[r²SCAN+D3(BJ)] Bi2Y2NCl in P3m1, #156: volume = 24.5 Å³ per atom
[SevenNet-l3i5 (machine-learned potential)] InAlAsBi in R3m, #160, using the InAlAsSb cell parameters (remark: without LO-TO splitting): highest zone-center phonon = 324 cm⁻¹
[LDA] TiSiO4 in Cc (remark: doubtful): electron effective mass = 3.53 electron masses
[PBE+D3(BJ)] WSSe in R3m, #160, +1.5% equibiaxial strain in (0001): strain normal to the (0001) plane = -0.772 %